AM05 run on HgMn3STe3 (space group Amm2) (remark: not the ground state; doubtful: it includes the strain energy of another functional's geometry) finished: heat of formation = 0.0 eV/atom
PET-MAD-S 1.6 (machine-learned potential) run on B4N3P (space group Cm) finished: lowest optical phonon frequency at Γ (imaginary shown as negative) = 350.2 1/cm
r2SCAN run on LiGaGeSeS3 (space group P1) finished: mass per unit volume = 3.374 g cm⁻³, mean nearest-neighbour (NN) spacing = 2.284 Å, unit-cell edge length a = 5.702 Å, b = 5.810 Å, unit cell dimension c = 6.249 Å, ⟨d⟩ from the Li site to its 4 NNs = 2.486 Å
PET-MAD-S 1.6+D3(BJ) (machine-learned potential) run on HgGaBr4 (space group P-1), at 6 GPa finished: cell volume per atom = 25 A^3/atom
SG4 run on ordered Mg0.75Cd0.25S (space group P-4m2) (remark: without LO-TO splitting) finished: highest phonon wavenumber at q = 0 (without LO–TO splitting) = 390 1/cm
LDA run on La-Ru-Zn compound La2Ru2Zn (space group Immm) (remark: doubtful: it includes the strain energy of another functional's geometry) finished: heat of formation = -0.2 eV/atom
r2SCAN+SOC run on InGaNSb (space group Pmn21) finished: cell volume per atom = 21 A^3/atom
M08-HX run on magnesium lead tin selenide (Mg2PbSnSe4) (space group P2/m) finished: computed VBM–CBM gap = 3.0 eV
r2SCAN run on InAl2P2N (space group I-4m2) finished: heat of formation = -0.6 eV/atom
MACE-MPA-0 (machine-learned potential) run on Hf-Ti-Au compound HfTiAu (space group P4/nmm) (remark: without LO-TO splitting) finished: highest phonon wavenumber at q = 0 (without LO–TO splitting) = 264 1/cm
AM05 run on LiZn2GaPb (space group I-4m2) finished: cell volume per atom = 21 A^3/atom
HSE06 run on Cd4ZnS2Te3 (space group R3m) finished: CBM effective mass = 0.13 m_0